Task: estimate the r2SCAN+rVV10 result for Rb6Au2H3Br (space group C2/m).
Answer: average QTAIM charge of Rb 0.78 e, average QTAIM charge of Au -0.77 e, average QTAIM charge of H -0.77 e and average QTAIM charge of Br -0.84 e